Calculated properties

r2SCAN+rVV10 run on C12H10AgN3O5 (C2, monoclinic) finished: electron occupation of the 2p subshell per nitrogen atom = 2.8, occupied N 2p band centre relative to the VBM = -5.71 eV, electron occupation of the 1s subshell per hydrogen atom = 0.7, occupied H 1s band centre relative to the VBM = -6.48 eV
r2SCAN run on Nb4Mo11B20 (Immm, orthorhombic) finished: electron occupation of the 4d subshell per niobium atom = 4.1, centre of gravity of the occupied Nb 4d states with respect to the Fermi energy = -4.55 eV, electron occupation of the 4d subshell per molybdenum atom = 5.1, centre of gravity of the occupied Mo 4d states with respect to the Fermi energy = -3.83 eV, electron occupation of the 2p subshell per boron atom = 2.4, centre of gravity of the occupied B 2p states with respect to the Fermi energy = -5.80 eV
r2SCAN run on Zr5Si (Cmmm) (remark: metallic, and in good metals electrons carry most of the heat) finished: Pugh's ratio B/G = 4.28, longitudinal acoustic velocity = 4.60 km/s, shear wave velocity = 1.94 km/s, average elastic wave velocity vm = 2.19 km/s, θD = 236 K, minimum phonon thermal conductivity = 0.62 W m-1 K-1
r2SCAN+rVV10 run on C12H8MnN2Se3Sn (P-1, triclinic) finished: bulk modulus = 12 GPa
r2SCAN run on NdIrGe (Pnma, orthorhombic) finished: Bader partial charge averaged over Nd sites = 1.53 e, Bader partial charge averaged over Ir sites = -1.38 e, Bader partial charge averaged over Ge sites = -0.15 e
r2SCAN run on Ba14Ir3Au6 (P3m1) finished: Bader partial charge averaged over Ba sites = 1.06 e, Bader partial charge averaged over Ir sites = -1.91 e, Bader partial charge averaged over Au sites = -1.52 e
r2SCAN run on ScRuCu2 (P4/mmm, tetragonal) finished: main component Vzz of the EFG tensor at Sc = 1.99 ×10²¹ V/m², (Vxx − Vyy)/Vzz at the Sc site = 0.00, Sc quadrupolar coupling constant CQ (absolute value) = 10.6 MHz, highest NQR transition frequency for Sc = 2.26 MHz, main component Vzz of the EFG tensor at Ru = -4.42 ×10²¹ V/m², (Vxx − Vyy)/Vzz at the Ru site = 0.00
r2SCAN+rVV10 run on Y4Te3Se2S2 (C2/m) finished: electron effective mass = 0.48 m₀
r2SCAN shifted to the HSE06 gap run on Li4Mo5O17 (P-1, triclinic) finished: refractive index in the long-wavelength limit = 2.14, high-frequency dielectric constant = 4.56, index of refraction at 589 nm = 2.20, zero-frequency electronic birefringence Δn(0) = 0.178, birefringence value (Δn) at λ = 589 nm = 0.195, Abbe number (νd) = 23
r2SCAN run on Ca3Ni6RuB2 (R-3m, rhombohedral), 99Ru Mössbauer spectrum finished: Ru isomer shift relative to Ru metal = -0.05 mm/s, quadrupole coupling eQV_zz at the Ru site = -1.09 mm/s, main component Vzz of the EFG tensor at Ru = -14.1 ×10²¹ V/m², (Vxx − Vyy)/Vzz at the Ru site = 0.00
r2SCAN shifted to the HSE06 gap run on CsLiY2O4 (Cmcm) finished: refractive index for 589 nm light polarised parallel to the a-axis = 1.93, n (E ∥ b, λ = 589 nm) = 1.90, refractive index at 589 nm for light polarized along c = 1.91
r2SCAN run on HfNiSi (Pnma, orthorhombic) finished: nearest-neighbour bond length d(Ni–Si) = 2.34 Å, nearest-neighbour bond length d(Hf–Si) = 2.69 Å